Computed values

Q: What does PBEsol give for LiNbO3 (P2_1/c) (-2.25% strain applied along the [100] axis)?
A: The calculated E_gap is 3.39 eV.
Experimentally, unstrained LiNbO3 (trigonal, R3c) has a band gap of 4.2 eV (single crystal).

Q: What does PBEsol give for beta-quartz SiO2 (-3% (0001) biaxial strain)?
A: The calculated E_gap is 5.49 eV.
Measurements on unstrained SiO2 (amorphous, fused silica) find a band gap of 8.9 eV.

Q: What does r²SCAN give for MnZnC2O6 (R-3)?
A: The density ρ is 4.071 g cm⁻³, the average nearest-neighbor distance is 1.462 Å, the lattice parameter a is 4.717 Å, the c-axis lattice parameter is 15.26 Å and the average nearest-neighbor distance at the 6-coordinate Mn site is 2.186 Å.

Task: estimate the PET-MAD-S 1.6 (machine-learned potential) result for GaAlNBi (Pmm2).
Answer: minimum optical phonon frequency ω_min at the Γ point (imaginary modes negative) 71.68 cm-1